Simulation summary

1. CaYRh4 (space group F-43m, #216): DFT (PBEsol) bulk modulus 158 GPa
2. SrCa2Te3 (space group P-3m1, #164): PET-OMAD-S (machine-learned potential) bulk modulus 35 GPa
3. As2OS2 (space group P1, #1): rVV10 bulk modulus 20 GPa
4. InAl2AsBi2 (space group P3m1, #156): PET-MAD-S 1.6 (machine-learned potential) bulk modulus 47 GPa
5. BaSc2Y (space group P4/mmm, #123): DFT (PBEsol) bulk modulus 23 GPa
6. Ba3RaPd2O6 (space group C2, #5): PET-MAD-S 1.6 (machine-learned potential) bulk modulus 91 GPa
7. VPd7 (space group I4/mmm, #139): MEAM (force field) bulk modulus 208 GPa
8. Al5As2Bi3 (space group R3m): PET-OMat-S (machine-learned potential) bulk modulus 47 GPa
9. PbCaF4 (space group I4_1/amd, #141): DFT (PBEsol) bulk modulus 80 GPa
10. MoCu3Al2 (space group P4/mmm, #123): HSE06 hybrid DFT bulk modulus 153 GPa
11. V2Al (space group I4/mmm, #139): HSE06 hybrid DFT bulk modulus 166 GPa
12. La3AsPSe (space group C2/c, #15): HSE06 hybrid DFT bulk modulus 74 GPa